## ZnGaInO4 (space group #10), complex of Hf at the In position and an O interstitial, Ga and Zn ordered in rows, charge +2, spin 1/2, on the In site with 6 O at a mean 2.19 Å, about Cs symmetry, nucleus: Hf with 7 O at 2.04 to 2.30 Å, part of the defect, 2.3 Å from the atom with the most spin
HSE06 results
remark: the isotropic part lacks core polarization
A_iso(¹⁷⁷Hf): -7.84 MHz
¹⁷⁷Hf dipolar HFC A_dip (A∥ = A_iso + 2A_dip): -0.55 MHz